Simulation summary

Compound; Space group; Theory; Enthalpy of formation [eV per atom]
Rh4La2Ge3P; P-4m2; r2SCAN meta-GGA; -1.01
MoGaAl; P-1; r2SCAN meta-GGA; -0.17
KSbBr4; C2/c; r2SCAN+rVV10; -1.08
HfTiSi2O8; I-4m2; r2SCAN meta-GGA; -3.23